Simulation summary

When the (100) surface plane of AsBiLaNi2 [P4/nmm] (film thickness 8.8 Å) is calculated with DFT (LDA) (remark: doubtful: it includes the strain energy of another functional's geometry), the surface energy is 1.07 J/m2.
When a sheet of HfZrS2Se2 [C2/m] (1 layer) is calculated with r²SCAN+D3(BJ), the electron affinity is 5.12 eV.
We ran DFT-PBEsol on CaCuMg [Pbcm] and found that its bulk modulus is 42 GPa.
When neutral V_Mo (site 3 of 5) in Ge3Mo12Pt [Pmmm] (supercell size: 32 atoms, reference: pure elements) is calculated with PET-OMat-S (machine-learned potential), the formation energy is 2.19 eV.
We ran PET-OMat-S (machine-learned potential) on S_Te in CuSc6Te2 [P-62m] (1 out of 6) and found that its substitution energy is -0.33 eV.
When the (010) surface plane of MgSe4V2 [C2/m] (film thickness 6.8 Å) is calculated with DFT-PBEsol, the electron affinity is 4.72 eV.
We ran DFT-r2SCAN on the (110) surface plane of Al5Fe4Ni [P4/mmm] (film thickness 6.1 Å) (remark: doubtful) and found that its work function is 4.61 eV.
When the (10-10) surface of Ca2MgRh3 [P63/mmc] (9.5 Å film) is calculated with DFT-r2SCAN, the calculated band gap is 0.00 eV.
We ran GAM on neutral V_Ta in Co9Ta2W [P4/mmm] (calculated in a cell of 48 atoms) (remark: doubtful: the cells may be in different spin or electronic states, so their differences needn't come from the stated change) and found that its density of states within about 0.4 eV of the Fermi level is 0.888 states/eV per atom and its net spin moment of the cell is 22.86 μB.
We ran optPBE-vdW on AlPd2Sr [R-3m] (remark: doubtful: it includes the strain energy of another functional's geometry) and found that its formation energy is -0.78 eV/atom.
When neutral V_Zn in MgNbZn2 [P4/mmm] (supercell size: 32 atoms, reference: pure elements) is calculated with optPBE-vdW, the formation energy is 1.28 eV.
When the (11-20) surface plane of AgTe6Ti3 [R-3] (film thickness 6.6 Å) is calculated with N12, the density of states within about 0.2 eV of the Fermi level is 0.826 states/eV per atom.